Computed values

Crystal & Symmetry & Case & Method & Remark & Result \\
\hline
zinc-blende Ge0.5Si0.5 & - & Co substituting for Si, ordered approximant, 1×10²⁶ neutral defects/m³, unpaired electrons per defect: 1 & PBEsol (partly with r²SCAN force constants) + T-matrix and Boltzmann transport & the same calculation in r2SCAN missed its lab check; leaves out scattering by the defect's spin or reorientation; rough, as its electronic state depends on the k-points; the real, disordered material conducts heat much less well & mean phonon scattering rate at 0.5 THz due solely to defect-induced IFC changes 0.22 ns⁻¹; mean phonon scattering rate at 1 THz due solely to defect-induced IFC changes 5.9 ns⁻¹; mean phonon scattering rate at 1.5 THz due solely to defect-induced IFC changes 140 ns⁻¹; mean phonon scattering rate at 2 THz due solely to defect-induced IFC changes 110 ns⁻¹; mean phonon scattering rate at 3 THz due solely to defect-induced IFC changes 84 ns⁻¹; mean phonon scattering rate at 4 THz due solely to defect-induced IFC changes 85 ns⁻¹ \\
IrSi & No. 62 & Ag diffusing interstitially, b is the shortest and c the longest lattice vector & optB86b-vdW on r²SCAN geometries & not checked against measurements & activation energy for migration in the [010] direction 1.41 eV; migration energy for three-dimensional diffusion 2.18 eV; highest saddle-point energy along the Ag diffusion path relative to bulk Ag 4.10 eV; E_int − E_min, with E_int for the true interstitial and E_min for the lowest-energy form, on a host site 1.19 eV; interstitial migration energy Em along a path that never takes a substitutional site 2.05 eV \\
Zn on Si's site near the interface of amorphous SiO2 on amorphous InGaZnO4 (model 2) & - & 1.9 Å into the amorphous SiO2 from interface 2, at a site bonded to 4 O & HSE06 & one site in one model & total spin magnetisation in charge state -2 0.00 Bohr magnetons; Zn–O bond length, the shortest bond of the Zn atom, in charge state -2 1.865 angstrom; IAO atomic charge of Zn for the defect in charge state -2 1.52 e \\
transition state for conversion of Ta(CH3)2(OH)Cl2 and H2O into Ta(CH3)(OH)2Cl2 and CH4 by homogeneous vapor-phase protonolysis & - & reaction path with 2S+1 = 1 & ωB97X-D3(BJ) & - & d(Ta–C) of the breaking bond 2.40 angstrom; Mayer bond order (MBO) of the Ta–C bond being broken 0.63; d(H–O) of the breaking bond 1.21 angstrom; Mayer bond order (MBO) of the H–O bond being broken 0.48; d(Ta–O) of the forming bond 2.17 angstrom; MBO(Ta···O) for the bond being formed 0.58 \\